Computed values

LiIrSn2 (#225) was studied in DFT (r2SCAN), where its ρ equals 10.34 g/cm³, its energy relative to the most stable decomposition products equals 111 meV per atom, its cohesion energy equals 4.08 eV/atom and its DOS at E_F equals 0.30 per eV per atom.
A (10-12) slab of Ni2Ga (#194) (nonmagnetic calculation) was studied in DFT (r2SCAN), where its E_vac − E_F equals 4.8 eV.
Within a fit to the RPA's screening (on r2SCAN's bands), CsAsSe3 (#4) is found to have a range-separation parameter of the model dielectric function of 1.14 Å⁻¹.
Within DFT (r2SCAN), AgAl7W12O48 (#1) (nonmagnetic calculation) is found to have a ρ of 5.23 g/cm³ and a cohesion energy of 6.27 eV/atom.
Li2ZnSnTe4 (#121) was studied in r2SCAN+rVV10 (remark: with most of the surface rearranged), where its elongation of the Wulff shape equals 1, its flatness of the Wulff polyhedron equals 1.01, its fractional area of the dominant set of symmetry-equivalent faces on the Wulff polyhedron equals 37 %, its weighted surface energy of the Wulff shape equals 0.44 J/m^2, its E_f of a 5 nm nanoparticle equals -0.527 eV/atom and its equilibrium crystal shape (ECS) sphericity Ψ equals 0.96.
Li2Zn2W2O9 (P-3c1) was studied in hybrid DFT (HSE06), where its net spin moment equals 0.0 μB per atom.
Within DFT (r2SCAN), Ti47ReIn16 (#8) (remark: the magnetic order is undecided) is found to have a net spin moment of 0.0 μB per atom.
Within DFT (r2SCAN), a (01-12) slab of delafossite YCuO2 (#166) is found to have a H adsorption energy at an anion site of 0.96 eV.
A (211) slab of Ta3MnPt12 (#229) was studied in DFT (r2SCAN), where its surface energy σ equals 2.1 J/m^2.
Within DFT (r2SCAN), ordered In2Se0.5S2.5 (#74) is found to have a V/N of 24 Å3/atom.
Al4SnO7 (#31) was studied in DFT (r2SCAN), where its ρ equals 3.46 g/cm³, its energy relative to the most stable decomposition products equals 110 meV per atom and its cohesion energy equals 6.01 eV/atom.
Within DFT (r2SCAN), Sc6As2S (#189) (remark: the magnetic order is undecided) is found to have a maximum atomic magnetic moment μ_max of 0.21 μ_B, a magnetization of 0.00 T, a magnitude of the spin polarization at the Fermi level of 0.00 % and an E(lowest non-FM order) − E(FM) of -1 meV per magnetic atom.
Sc2Hf3N5 (C2/m) was studied in DFT (r2SCAN), where its calculated energy gap equals 0.0 eV.
Within hybrid DFT (HSE06), AsTeS2 (P1) is found to have a calculated E_g (direct) of 1.79 eV and a calculated E_g^SOC of 1.59 eV.
Within DFT (r2SCAN), CaGaP (Pnma) is found to have a net spin moment of 0.0 μB per atom.
Within r2SCAN+U, Mg3NiO4 (#166) is found to have a calculated E_g (direct) of 4.43 eV.
Within r2SCAN+rVV10, a (11-20) slab of InVCl3 (#185) is found to have an ionization energy of 4.9 eV.
CdAsO2Cl (#11) was studied in hybrid DFT (HSE06), where its calculated energy gap equals 3.8 eV.
Within r2SCAN+rVV10, K3Mg2Cl7 (#139) is found to have a formation enthalpy of -2.3 eV/atom.
Li2CaO2 (#164) was studied in hybrid DFT (HSE06), where its calculated energy gap equals 6.4 eV.
LiTa6O15 (#26) was studied in hybrid DFT (HSE06), where its V/N equals 13 Å3/atom.
sulvanite-type Cu3TaS4 was studied in DFT (r2SCAN), where its electronic part of the relative permittivity at the r²SCAN level equals 5.53.
Within hybrid DFT (HSE06), BaNb3O7N (#8) is found to have a formation enthalpy of -2.6 eV/atom.
Sr3Co(CN)3 (#176) was studied in DFT (r2SCAN), where its bulk modulus B equals 66 GPa.
NdAlGe2O7 (#14) was studied in hybrid DFT (HSE06), where its ρ equals 5.31 g/cm³ and its energy relative to the most stable decomposition products equals -12 meV per atom.
Within DFT (r2SCAN), CuZn2GaTe4 (#121) is found to have a ρ of 5.76 g/cm³, an energy relative to the most stable decomposition products of 5 meV per atom and a cohesion energy of 2.80 eV/atom.
VBO4 (#82) was studied in DFT (r2SCAN), where its depth of the electron polaron state below the conduction band minimum equals 1.69 eV, its energy gain on self-trapping of an excess electron equals 0.83 eV and its depth of the self-trapped electron level on V equals 1.69 eV.
ordered Sn0.25Si0.75 (#115) was studied in r2SCAN+rVV10, where its ρ equals 3.62 g/cm³, its energy relative to the most stable decomposition products equals 122 meV per atom and its cohesion energy equals 4.36 eV/atom.
Within r2SCAN+rVV10, against HSE06's band edges, As_{Te} in In2TeSe4 (#87) is found to have a donor level below the CBM of 1.42 eV, an acceptor ionization energy ΔE_A from the valence band edge of 1.43 eV and a min(E_T − E_V, E_C − E_T) for the deepest defect level of 0.63 eV.
Ca_{Zr} in ordered Zr0.75Ti0.25O2 (#121) was studied in the study of a defect (r2SCAN, along one configuration coordinate), where its full width at half-maximum (FWHM) of the defect-related PL band at 300 K equals 0.73 eV and its Huang-Rhys factor of the defect equals 28.4.
A (001) slab of Y7GaCr8Te8O48 (#2) was studied in r2SCAN+U, where its surface energy σ equals 1.5 J/m^2.
Within r2SCAN+rVV10, Sb3O4F (#13) is found to have a modulus of rigidity of 24 GPa and an elastic modulus of 61 GPa.